crystal; space group; functional; remark; ratio of the best direction's lattice thermal conductivity to the worst's at 300 K by the Boltzmann equation in HSE06; lattice thermal conductivity in its worst direction at 300 K by the Boltzmann equation in HSE06 [W/(m K)]; mean lattice thermal conductivity in HSE06 at 300 K [W/(m K)]
triclinic SnCuF₆; P1̄, No. 2; Boltzmann equation in the hybrid HSE06; without scattering by spins; 2.11; 1.75; 2.8